According to LDA, the (110) surface of Mg4Ga2N (I41/amd) (4.5 Å film) has a work function φ of 3.9 eV.

At the HSE level, a slab cut parallel to the (100) plane of Rh5 Ta4 (about 8 Å thick ({110} on the underlying cubic axes), with Cu for the outermost Rh) shows a work function φ of 4.3 eV.

According to MS0, a (110)-oriented monoclinic Ba1 Cu4 P2 surface (C2/m, no. 12) (3.8 Å film) has a work function φ of 3.8 eV.

According to HSE, a (110)-oriented tetragonal Fe1 In1 Zr2 surface (P4/mmm, no. 123) (6.7 Å film) (remark: doubtful) has a work function φ of 4.0 eV.

At the r²SCAN+SOC level, a (001)-oriented ε1-Cu₃Ge surface (Pmmn, no. 59) (9.0 Å film) shows a work function φ of 4.6 eV. As measured, Cu3Ge (ε1, orthorhombic, Pmmn) has a work function of 4.47 eV (film, epitaxial on c-plane sapphire, average, calibrated against HOPG, KPFM).

At the HSE level, a (010)-oriented orthorhombic Al5 Ni1 Rh6 surface (Cmmm, no. 65) (6.3 Å film) (remark: doubtful) shows a work function φ of 4.6 eV.

According to r²SCAN+SOC, a (100)-oriented tetragonal Cu1 Pd2 Ta1 surface (I4/mmm, no. 139) (3.8 Å film) has a work function φ of 4.9 eV.

At the HISS level, a slab cut parallel to the (001) plane of ordered Ta₀.₈Nb₀.₂C (about 9 Å thick, with Hf for the outermost Ta) shows a work function φ of 3.3 eV.

At the LDA level, a (100)-oriented tetragonal Ag8 As1 surface (I4/mmm, no. 139) (17.3 Å film) shows a work function φ of 4.4 eV.

At the HISS level, the (100) surface of CoCrAs2 (Pmn21) (10.4 Å film) (remark: doubtful) shows a work function φ of 4.7 eV.

At the r²SCAN level, a (100)-oriented tetragonal Ru1 Ta4 surface (I4/m, no. 87) (7.2 Å film) shows a work function φ of 3.9 eV.

At the HSEsol level, a (100)-oriented monoclinic Ge2 Ni1 Pd2 V1 surface (P2₁/m, no. 11) (6.2 Å film) shows a work function φ of 4.7 eV.

According to r²SCAN, a (100) film of Ni5Ge (about 11 Å thick) (remark: doubtful) has a work function φ of 4.4 eV.

According to HSE03, a (110)-oriented tetragonal Ag1 Cu3 surface (P4/mmm, no. 123) (7.6 Å film) has a work function φ of 4.2 eV.

According to r²SCAN+SOC, the (0001) surface of RhPt2Ga2 (P-3m1) (10.4 Å film) has a work function φ of 4.9 eV.

According to r²SCAN, a (10-10)-oriented hexagonal Ga6 Sc1 Y2 surface (P6/mmm, no. 191) (12.7 Å film) has a work function φ of 4.2 eV.

According to optB88-vdW, the (001) surface of PdAg2 (Pnma) (4.5 Å film) (remark: doubtful) has a work function φ of 4.9 eV.

At the GGA-PBEsol level, the (001) surface of Ni2AuCu8 (C2/m) (16.5 Å film) shows a work function φ of 4.5 eV.

At the GGA-PBEsol level, a (10-11)-oriented rhombohedral Ag2 Ca1 Li2 P2 surface (R-3m, no. 166) (3.6 Å film) shows a work function φ of 3.2 eV.

At the HSE level, a (100)-oriented tetragonal In1 Mg1 Pt1 surface (I4mm, no. 107) (5.2 Å film) shows a work function φ of 4.1 eV.

At the GGA-PBEsol level, a (110) film of RhNiAl2 (about 12 Å thick, with Ga for the outermost Al) shows a work function φ of 4.9 eV.

According to GGA-PBEsol, a (11-20)-oriented rhombohedral B1 Mg1 surface (R-3m, no. 166) (4.7 Å film) has a work function φ of 3.8 eV.

According to r²SCAN, Se_Ga× in a sheet of Ga1 Se1 (36-atom cell) (remark: doubtful) has a work function φ of 5.4 eV.

At the GGA-PBEsol level, a (110)-oriented cubic Fe1 Mg1 Pt1 Rh1 surface (F-43m, no. 216) (8.6 Å film) shows a work function φ of 4.5 eV.